DFT results

clean (-111)-oriented monoclinic ZrO2 surface, C atom (bonded to 3 H and Si; one of 3 alike) of intact adsorbed SiMe3(OMe), adsorption density 0.75 nm⁻²
functional: PBEsol ΔSCF on r2SCAN+rVV10 geometries
remark: not checked against measurements; at best metastable, as a reacted form is lower
ΔEb C 1s relative to C bonded to 3 H and Si in (CH3)3SiOCH3 vapor: 0.22 eV

TiN(111) with a complete O monolayer at the would-be N positions and 1/3 ML of H bound to O, C atom (in C12H35HfN4; bonded to 3 H and C; one of 4 alike) of reacted Hf(NEtMe)4 (turned into C12H35HfN4 (with H3 from the slab, on O)), adsorption density 0.62 nm⁻²
functional: r2SCAN ΔSCF on r2SCAN+rVV10 geometries
remark: not checked against measurements; an idealized termination; other products may be lower; the hole is probably overscreened in this small cell
core-level C 1s binding-energy shift (relative to C bonded to 3 H and C in gaseous Hf(NEtMe)4, after adding the adsorbate-free surface's work function): -0.16 eV
final-state (screening) part of the C 1s shift (relative to C bonded to 3 H and C in gaseous Hf(NEtMe)4, after adding the adsorbate-free surface's work function): -1.33 eV

hydroxylated cubic bixbyite In2O3(111) (3.4 bridging OH/nm²), C atom (in C8H24N4Ta; bonded to 3 H and N; one of 8 alike) of the adsorbed product of the step O-H* + Ta(NMe2)5 → O-Ta(NMe2)4* + HNMe2, adsorption density 0.56 nm⁻²
functional: HSE06 ΔSCF on r2SCAN+rVV10 geometries
remark: not checked against measurements; the product may have lower forms
ΔEB(C 1s) relative to C bonded to 3 H and N in the free Ta(NMe2)5 molecule: -0.50 eV

clean (-111)-oriented monoclinic HfO2 surface, C atom (in C6H16NSi; bonded to 3 H and C; one of 4 alike) of reacted SiH3(NiPr2) (split into C6H16NSi (on O) and H (on Hf)), adsorption density 0.76 nm⁻²
functional: r2SCAN ΔSCF on r2SCAN+rVV10 geometries
remark: not checked against measurements; other products may be lower
C 1s core-level shift (CLS) from the line of C with bonds to 3 H and to C in gas-phase SiH3(NiPr2): -0.25 eV
initial-state contribution to the C 1s core-level shift relative to C bonded to 3 H and C in gas-phase SiH3(NiPr2): 0.76 eV

amorphous InGaZnO4 surface with OH at an areal density of 6.9 nm⁻², C atom (bonded to 3 H and C; one of 4 alike) of intact adsorbed Hf(NEtMe)4, adsorption density 0.43 nm⁻²
functional: HSE06 ΔSCF on r2SCAN+rVV10 geometries
remark: not checked against measurements; one small patch, and a learned potential made the glass; the surface is metastable, as it has a lower form; at best metastable, as a reacted form is lower
C 1s BE shift referenced to C attached to 3 H and one C in TEMAHf vapor: -0.27 eV

clean W(110), C atom (bonded to 2 H and 2 C; C-C 1.51 to 1.52 Å) of intact adsorbed BuSH, adsorption density 0.88 nm⁻²
functional: r2SCAN ΔSCF on r2SCAN+rVV10 geometries
remark: not checked against measurements; at best metastable, as a reacted form is lower
core-level C 1s binding-energy shift (relative to C bonded to 2 H and 2 C in gaseous BuSH, 1.52 and 1.53 Å from its heavy neighbours, after adding the adsorbate-free surface's work function): -0.82 eV
initial-state part of the C 1s shift (relative to C bonded to 2 H and 2 C in gaseous BuSH, 1.52 and 1.53 Å from its heavy neighbours, after adding the adsorbate-free surface's work function): 1.26 eV
final-state (screening) part of the C 1s shift (relative to C bonded to 2 H and 2 C in gaseous BuSH, 1.52 and 1.53 Å from its heavy neighbours, after adding the adsorbate-free surface's work function): -2.08 eV

bare Cu(111), C atom (bonded to H, 2 C and Sc; one of 10 alike) of intact adsorbed ScCp3, coverage 1.14 per nm²
functional: PBEsol ΔSCF on r2SCAN+rVV10 geometries
remark: not checked against measurements; partly dissociated, with a bond stretched by over 18%; a charge-transfer final state, so the main line may lie higher
core-level C 1s binding-energy shift (relative to C bonded to H, 2 C and Sc in gaseous ScCp3, after adding the adsorbate-free surface's work function): 0.03 eV

bare Rh(111), C atom (in C2H4; bonded to 2 H and C, and to Rh of the surface; one of 2 alike) of the adsorbed product of the step Et* → CH2=CH2* + H* (earlier: Et is adsorbed alone), coverage 1.01 per nm²
functional: PBEsol ΔSCF on r2SCAN+rVV10 geometries
remark: not checked against measurements; the product may have lower forms
C 1s binding energy shift with respect to C bound to 3 H and another C in gaseous C2H6 (adsorbate-free surface's work function added): -1.70 eV

HfZrO4 (Pc), C on O's site next to Ti on Hf's site, polar orthorhombic phase, Hf and Zr in alternate (001) planes, charge -2, on the O site with 2 Hf at 2.12 to 2.24 Å and 2 Zr at 2.15 to 2.26 Å, atom: C with 1 Ti at 1.88 Å, 2 Zr at 2.16 to 2.21 Å and 1 Hf at 2.21 Å, part of the defect
functional: r2SCAN ΔSCF
remark: such values missed their lab check
C 1s core-level binding energy shift relative to substitutional C on the O site in charge state -2: 0.52 eV
initial-state C 1s binding-energy shift with respect to the C_O defect with charge -2: 0.55 eV
core-hole screening contribution to the C 1s binding-energy shift with respect to substitutional C_O with charge -2: -0.03 eV

clean Mo(110), C atom (bonded to 3 H and C; one of 2 alike) of intact adsorbed HNEt2, adsorption density 0.89 nm⁻²
functional: PBEsol ΔSCF on r2SCAN+rVV10 geometries
remark: not checked against measurements
core-level C 1s binding-energy shift (relative to C bonded to 3 H and C in gaseous HNEt2, after adding the adsorbate-free surface's work function): -0.90 eV

bare Si(100), with buckled dimers (p(2×2)), C atom (bonded to 3 H and C; one of 9 alike) of intact adsorbed Ta(NtBu)(NEt2)3, coverage 0.42 per nm²
functional: r2SCAN ΔSCF on r2SCAN+rVV10 geometries
remark: not checked against measurements; at best metastable, as a reacted form is lower
core-level C 1s binding-energy shift (relative to C bonded to 3 H and C in gaseous Ta(NtBu)(NEt2)3, a mean over 9 such atoms): 0.36 eV
initial-state part of the C 1s shift (relative to C bonded to 3 H and C in gaseous Ta(NtBu)(NEt2)3, a mean over 9 such atoms): 1.42 eV
final-state (screening) part of the C 1s shift (relative to C bonded to 3 H and C in gaseous Ta(NtBu)(NEt2)3, a mean over 9 such atoms): -1.06 eV

hydroxylated anatase TiO2(001), with 4.7 terminal OH per nm², C atom (bonded to 2 H and 2 C) of intact adsorbed Si(nPr)(OMe)3, coverage 0.78 per nm²
functional: PBEsol ΔSCF on r2SCAN+rVV10 geometries
remark: not checked against measurements; the real surface's full reconstruction is left out
core-level C 1s binding-energy shift (relative to C bonded to 2 H and 2 C in gaseous Si(nPr)(OMe)3): -0.63 eV

SiO2 on (11-20)-oriented SiC (4H polytype), C atom (bonded to 4 Si at 1.84 to 1.91 Å; bonded to the added Si; 2.3 Å into the 4H-SiC from the interface) at Si on C's site (charge +4; 2.4 Å into the 4H-SiC from the interface) in a stack
functional: HSE06 ΔSCF
remark: atoms' shifts narrowly missed their lab check; one small model of the interface; includes a wider rearrangement of the stack; atoms move off their sites; not converged with the cell's size
defect-induced shift in the C 1s binding energy of the same atom: 1.80 eV

p(2×2) asymmetric-dimer reconstruction of clean Ge(100), C atom (in C6H18N3Sn; bonded to 3 H and N; one of 6 alike) of the adsorbed product of the step Sn(NMe2)4 → Sn(NMe2)3* + NMe2*, adsorption density 0.78 nm⁻²
functional: HSE06 ΔSCF on r2SCAN+rVV10 geometries
remark: not checked against measurements; the product may have lower forms
XPS chemical shift of C 1s relative to carbon bonded to 3 H and N in gaseous tetrakis(dimethylamino)tin: -0.16 eV

bare (010)-oriented β-Ga2O3 surface, C atom (in C6H16NSi; bonded to H, N and 2 C; C-N 1.51 Å, C-C 1.52 to 1.53 Å) of reacted SiH3(NiPr2) (split into C6H16NSi (on Ga and O) and H (on Ga)), adsorption density 0.73 nm⁻²
functional: r2SCAN ΔSCF on r2SCAN+rVV10 geometries
remark: not checked against measurements; the surface is metastable, as it has a lower form; other products may be lower
core-level C 1s binding-energy shift (relative to C bonded to H, N and 2 C in gaseous SiH3(NiPr2)): -0.03 eV
initial-state part of the C 1s shift (relative to C bonded to H, N and 2 C in gaseous SiH3(NiPr2)): 1.09 eV
final-state (screening) part of the C 1s shift (relative to C bonded to H, N and 2 C in gaseous SiH3(NiPr2)): -1.12 eV

AlN(0001) surface with 3/4 of the topmost Al atoms terminated by NH2 and the remaining 1/4 by NH3, C atom (in C5HF6O2, which has no bond to the surface; bonded to O and 2 C; one of 2 alike) of reacted hexafluoroacetylacetone (enol) (split into C5HF6O2 (with no bond to the surface) and H (on N)), adsorption density 1.00 nm⁻²
functional: r2SCAN ΔSCF on r2SCAN+rVV10 geometries
remark: not checked against measurements; the slab has an unscreened polarization field; other products may be lower
core-level C 1s binding-energy shift (relative to C bonded to O and 2 C in gaseous Hhfac, a mean over 2 such atoms): -3.48 eV
initial-state part of the C 1s shift (relative to C bonded to O and 2 C in gaseous Hhfac, a mean over 2 such atoms): -2.48 eV
final-state (screening) part of the C 1s shift (relative to C bonded to O and 2 C in gaseous Hhfac, a mean over 2 such atoms): -1.00 eV